First-principles data

* bulk GaF3 in R-3c, etch reaction GaF3(s) + Htfac(g) → GaF2(tfac)(g) + HF(g) (tfac = trifluoroacetylacetonate): HSE06-D3(BJ)//r2SCAN+rVV10 (remark: only r2SCAN+rVV10 has a lab check's verdict) overall reaction energy per atom removed 1.62 eV
* adsorbate-free Co (0001) facet, Si atom (in SiH3; bonded to 3 H, and to 3 Co of the surface) of the adsorbed product of the step SiH3(NiPr2) → SiH3* + NiPr2*, adsorption density 1.19 nm⁻²: r2SCAN ΔSCF on r2SCAN+rVV10 geometries (remark: its lab check passed, but had no case like this; the product may have lower forms) core-level Si 2p3/2 binding energy (from the Fermi level, calibrated to one measured line) 99.66 eV
* boron-doped 3C-SiC (F-43m) with [B_Si] = 7.6×10²⁰ cm⁻³ (1.56% of that sublattice), neutral dopants in a periodic supercell, undoped r2SCAN lattice parameters, without SOC: LAK on r2SCAN geometries (remark: not checked against measurements) Fermi level below the valence band edge 0.102 eV, Fermi level below the conduction band edge 2.200 eV
* In-Ga-Zn oxide (amorphous, 5:1:6 metal atomic ratio), In atom (bonded to 6 O; to 5 O without the defect; 3.69 Å from the defect) at an O vacancy holding one H (charge +1; as H on metal; the missing O was bonded to 3 In and 1 Ga; nearest metals Ga at 1.7 Å, In at 2.4 Å, In at 2.4 Å, In at 2.8 Å and Zn at 3.5 Å): HSE06 on r2SCAN geometries (remark: such values missed their lab check, which had only other elements; a learned potential made the glass) quadrupole coupling C_Q of ¹¹⁵In 279 MHz
* monoclinic (P21/c) Hf0.5Zr0.5O2 with Sr on 3.12% of the cation sites and compensating vacancies on 1.56% of the O sites, clamped to the polar phase's (111) plane at 0% biaxial strain, in its own lowest orientation, one quasi-random Zr16Hf15SrO63 cell: r2SCAN+rVV10 (remark: not checked against measurements; the monoclinic phase is strongly distorted) energy relative to the polar Pca21 film 52.2 meV per formula unit
* antipolar orthorhombic (Pbca) ZrO2 with Ce on 6.25% of the cation sites, clamped to the polar phase's (111) plane at +1% biaxial strain, in its own lowest orientation, one quasi-random Zr30Ce2O64 cell: r2SCAN+rVV10 volume per cation site 34.58 Å³, mean in-plane stress (positive if tensile) 4.3 GPa
* bare monoclinic ZrO2(001), Cl atom (bonded to Zr of the surface) of reacted MoO2Cl2 (split into ClMoO2 (on O and Zr) and Cl (on Zr)), coverage 0.93 per nm²: HSE06 ΔSCF on r2SCAN+rVV10 geometries (remark: its lab check passed, but had no case like this; the surface is metastable, as it has a lower form; other products may be lower) core-level Cl 2p3/2 binding energy (from the vacuum level of the adsorbate-free surface, calibrated to one measured line) 203.24 eV
* 2H-MoS2 in P63/mmc, N on S's site, net spin 1 μB at charge 0 and 0 μB at charge -1: HISS mass-weighted displacement ΔQ between the charge states (0/-1) 0.62 amu^½ Å, largest displacement of an atom between the charge states (0/-1) 0.04 Å
* rearranged form of fluorinated wurtzite ZnO(10-10), with F, recoil ejection of O from the surface, O atom 1.75 Å below the topmost atom, with 4 O-Zn bonds to the surface, recoil along the outward surface normal, 1.34 nm² cell, 0 K: PBEsol on r2SCAN geometries (remark: not checked against measurements) frozen-atom removal energy (to take neutral O far away with every atom frozen) 7.16 eV
* CH₃CH₂CH₂* → CH₃CHCH₂* + H* over the clean Al-terminated D023-ZrAl₃(110) surface: r2SCAN+rVV10//rev-vdW-DF2 (remark: the same calculation in rev-vdW-DF2 missed its lab check) activation barrier from the adsorbed reactant 1.05 eV
* reaction of surface-bound HfF₂ with one hydrogen adatom to yield HfF and HF, both adsorbed, on the Si-terminated (210) face of HfSi (b axis shortest, a axis longest): rev-vdW-DF2 (remark: this method puts whole depositions too far uphill) reaction energy (each species adsorbed separately) 2.32 eV
* gaseous AlCl2(StBu), name: (tert-butanethiolato)dichloroaluminium: G0W0@ωB97X-D3(BJ)//ωB97X-D3(BJ) (remark: not checked against measurements) binding energy of occupied level 2 (counted from the highest, with levels of like energy grouped) 10.7 eV, binding energy of occupied level 3 (counted from the highest, with levels of like energy grouped) 11.7 eV, binding energy of occupied level 4 (counted from the highest, with levels of like energy grouped) 12.1 eV, binding energy of occupied level 5 (counted from the highest, with levels of like energy grouped) 12.6 eV, binding energy of occupied level 6 (counted from the highest, with levels of like energy grouped) 12.6 eV, binding energy of occupied level 7 (counted from the highest, with levels of like energy grouped) 12.6 eV
* gaseous NbF5(thf), name: pentafluoro(tetrahydrofuran)niobium: binary-encounter-Bethe (BEB) theory on Hartree-Fock orbitals with an ωB97M-V threshold (remark: not checked against measurements) total electron-impact ionization cross section at 12 eV 0.0600 Å², total electron-impact ionization cross section at 15 eV 0.410 Å², total electron-impact ionization cross section at 20 eV 2.55 Å², total electron-impact ionization cross section at 30 eV 8.24 Å², total electron-impact ionization cross section at 50 eV 14.3 Å², total electron-impact ionization cross section at 70 eV 16.8 Å²
* Cl-for-Si substitution at the coincidence interface of O-terminated α-quartz SiO₂(0001) on tetragonal MoSi₂(110), interfacial solute density of one atom per 1.59 nm², 9:7 surface cells in coincidence at 19°, SiO₂ side strained by 4.4% and 4%: RPBE (remark: not checked against measurements; an idealized interface, with no sites tried inside the SiO2; the partner has distorted; the solute relaxes over 1 Å off that site) segregation energy from a substitutional site in bulk MoSi2 (negative if bound) (most stable site) -3.74 eV
* reaction Hf(CH3O)(MeCp)2* → Hf(MeCp)2* + CH3O* on Hf/N-terminated HfN(100): rev-vdW-DF2 (remark: this method missed its lab check) activation barrier from the adsorbed reactant 1.06 eV
* the aqueous cleavage of the Si-H bond of Si(OH)-H on an edge of a ten-atom cage cut from silicon and capped with H, as on a (100) face (a cluster model of silicon) by HF with H3O⁺, 3 further explicit waters, etchant at 1 mol/L, its parts already together, associative path: LC-ωPBE-D3(BJ)/SMD//B3LYP-D4 (remark: this method missed its lab check) Gibbs energy of the reactant complex relative to the separated reactants (25 °C) 17.5 kJ/mol, Gibbs energy of the first transition state relative to the separated reactants (Si-F forms and H transfer, 25 °C) 35.6 kJ/mol, Gibbs energy of the intermediate relative to the separated reactants (adduct, 25 °C) 41.4 kJ/mol, Gibbs energy of the second transition state relative to the separated reactants (Si-H breaks and 2 H transfers, 25 °C) 75.7 kJ/mol, Gibbs energy of the product complex relative to the separated reactants (25 °C) -66.4 kJ/mol
* H-passivated Si(110) (one H per top-layer Si), recoil ejection of H from the surface, highest-lying H (1 H-Si bond to the surface) kicked 50° from the outward normal at a random open azimuth, 1.25 nm² in-plane cell, 0 K: HSE06 on r2SCAN geometries (remark: the same calculation in r2SCAN missed its lab check on differences between elements' cohesive energies) frozen-atom removal energy (to take neutral H far away with every atom frozen) 3.48 eV
* hydroxylated alpha-phase Al₂O₃ (0001) with 15.3 × 10¹⁴ bridging OH groups per cm², C atom (in a molecule with no bond to the surface; bonded to 2 C and Si) of intact adsorbed SiPh(OMe)3, adsorption density 0.73 nm⁻²: PBEsol ΔSCF on r2SCAN+rVV10 geometries (remark: its lab check passed, but had no case like this) core-level C 1s binding energy (from the vacuum level of the adsorbate-free surface, calibrated to one measured line) 289.43 eV
* CHCC* dissociating to CH* + C2* on Al/Cu-terminated η2 CuAl(001) in the b < c < a axis convention: rev-vdW-DF2 (remark: this method missed its lab check; the surface itself rearranges; a much lower path may exist) activation barrier from the adsorbed reactant 1.93 eV
* a-Si₄O₅N₂, reaction Si-O + HCl → Si-Cl + H-O of one molecule with one Si-O bond, 3-bond average, typical sites: r2SCAN on r2SCAN+rVV10 geometries (remark: the same calculation in r2SCAN+rVV10 missed its lab check on reaction energies; a learned potential made the glass; many such bonds gave no path; at some sites the attacked bond doesn't fully break) reaction energy (from the free gas and the empty glass, negative if favourable) 1.63 eV
* Cu(110) (clean surface), ordered monolayer of the carboxylic acid C13H26O2 (R-COOH → RCOO* + ½ H2, R = dodecyl), packing density 3.72 molecules/nm², 1 per supercell: BEEF-vdW on rev-vdW-DF2 geometries (remark: not checked against measurements; a thicker slab binds a little more weakly) reaction energy per molecule (from the uncoated surface and the gas, negative if favourable) -1.75 eV
* Al₇BN₈ in Cm, aluminum-site beryllium (BeAl), alloy with ordered site occupancy, 4b crystallographic site with 4 adjacent nitrogen atoms, 1.90 Å away on average: r2SCAN with HSE06 band edges (remark: such peaks were too low in GaN; this method missed its lab check on levels) emission peak if radiative (electron capture at charge 0) 2.31 eV
* 2H-tungsten diselenide, nitrogen-niobium pair (NSe–NbW), 2H polytype, at the measured lattice, charge -1, Cs symmetry, atom: the defect's N, with 2 W and 1 Nb as neighbours: r²SCAN single-atom (Einstein) wavenumber (stiffest axis, with all other atoms held) 582 cm-1, single-atom (Einstein) wavenumber (middle axis, with all other atoms held) 555 cm-1, single-atom (Einstein) wavenumber (softest axis, with all other atoms held) 546 cm-1
* amorphous Ga-Zn oxide (Ga:Zn = 1:2), Ga atom (bonded to 4 O; 3.84 Å from the defect) at an O vacancy (charge +2; the missing O was bonded to 1 Ga and 3 Zn; nearest metals Zn at 2.3 Å, Zn at 2.8 Å, Zn at 3.3 Å, Zn at 3.3 Å and Zn at 3.6 Å): r²SCAN (remark: not checked against measurements; a learned potential made the glass; includes a lasting rearrangement of the glass; without the cell's charged background, about 0.2 eV higher per unit of positive charge; with the core hole its sign may differ) initial-state Ga 1s binding-energy shift (relative to its element's mean in the defect-free film) -0.10 eV, initial-state Ga 1s binding-energy shift (relative to the same atom without the defect) 0.03 eV